Simulation summary

[PBEsol] NiPt [I41/amd], (001) surface, 3.8 Å film: ⟨d_NN⟩ = 2.509 Å, film thickness t from the outermost nuclear positions = 1.864 Å, minimum interatomic distance = 2.472 Å
[r2SCAN] Nb5Mo4Al [No. 123], (110) slab, 9.1-Å-thick slab: ⟨d_NN⟩ = 2.685 Å, film thickness t from the outermost nuclear positions = 7.749 Å, minimum interatomic distance = 2.613 Å
[r2SCAN] YbAg2Si2 [No. 139], (100) slab, 6.2-Å-thick slab: ⟨d_NN⟩ = 2.543 Å, film thickness t from the outermost nuclear positions = 4.422 Å, minimum interatomic distance = 2.247 Å
[r2SCAN] Ti5O2 [C2/c], (001) surface, 5.4 Å film: ⟨d_NN⟩ = 2.009 Å, film thickness t from the outermost nuclear positions = 3.499 Å, minimum interatomic distance = 1.925 Å
[PBEsol] Sr2GdO4 [No. 55], (010) slab, 5.0-Å-thick slab: ⟨d_NN⟩ = 2.258 Å, film thickness t from the outermost nuclear positions = 3.709 Å, minimum interatomic distance = 2.175 Å
[r2SCAN] CuNbO3 [No. 2], (010) slab, 13.5-Å-thick slab: ⟨d_NN⟩ = 1.881 Å, film thickness t from the outermost nuclear positions = 12.81 Å, minimum interatomic distance = 1.797 Å
[r²SCAN+D3(BJ)] 1T-tantalum ditelluride [No. 164], 2D sheet, thickness 1 layer: ⟨d_NN⟩ = 2.792 Å, thickness d from the bottommost to the topmost atom = 3.598 Å, cell parameter a = 3.697 Å
[r2SCAN] Pd7SnP2 [No. 69], (110) slab, 4.0-Å-thick slab: ⟨d_NN⟩ = 2.438 Å, film thickness t from the outermost nuclear positions = 2.499 Å, minimum interatomic distance = 2.322 Å